According to PW91, MnCoPd3Pt3 (Pmm2) (on the lattice of MnCoPd3Fe3) has a magnetic moment per atom of 0.9 μ_B/atom.